At the optB88-vdW//rev-vdW-DF2 level, adsorbed CH<sub>3</sub>CHCHC → adsorbed CH<sub>3</sub>CCHC + adsorbed H on θ-CuAl<sub>2</sub>(101) with Al/Cu termination (remark: the same calculation in rev-vdW-DF2 missed its lab check; the surface itself rearranges) shows an activation barrier relative to the adsorbed reactant of 1.09 eV.
According to RPBE//rev-vdW-DF2, the transfer of one hydrogen atom from Co(CH<sub>2</sub>CHCH<sub>2</sub>)(CO)<sub>3</sub>* to the surface, leaving Co(CH<sub>2</sub>CHCH)(CO)<sub>3</sub>*, on I-modified CoSi(100) (Co/Si-terminated, 5.1 preadsorbed I/nm²) (1.56 nm² cell) (remark: the reactant is unbound in this method, so this means little) has an activation barrier relative to the adsorbed reactant of 3.90 eV.